Calculated properties

β-Ga2O3 in C2/m, Zr on Ga's site next to a vacancy of Ga, on the Ga site with 4 O neighbours at a mean 1.84 Å and the Ga site with 6 O neighbours at a mean 2.00 Å, net spin 1 μB at charge -1 and 0 μB at charge -2, in a metastable form at charge -1 and -2 by r2SCAN (remark: one charge is never the lowest (negative U); such barriers missed their lab check, and real ones can be far lower) → classical electron capture barrier at charge -1 from the configuration coordinate diagram 0.08 eV, Marcus electron-capture barrier, q = -1 0.16 eV
gaseous SbCl3(NHMe2)⁺, doublet, in loosely held pieces, cation of: trichloro(dimethylamine)antimony by ωB97X-D3(BJ) → minimum internuclear distance r_min(Sb–Cl) 2.331 Å, interatomic distance d(Sb-N) 3.981 Å
C vacancy near the SiO2 interface on both polar faces of 4H-SiC (model 3), SiO2 on C-face 4H-SiC(000-1), interface 2, 3.2 Å deep in the 4H-SiC, site with 4 Si neighbours by TASK (remark: one site in one model; shallow levels aren't counted; includes a wider rearrangement of the stack; the carrier is trapped on other atoms nearby; involves a charge that breaks a bond of the interface's own) → favoured charge state with the Fermi energy at the 4H-SiC VBM 2 e, thermodynamically stable charge state with the Fermi level at the 4H-SiC CBM -2 e
diamond-cubic Ge in Fd-3m, C on Ge's site next to Sb on Ge's site, at the measured lattice, charge +1, C3v symmetry, local vibrational mode: the 2nd highest of 2 by r2SCAN → KE(defect C)/KE(mode) 0.95, tilt of the defect C atom's oscillation direction away from ⟨111⟩ 1 deg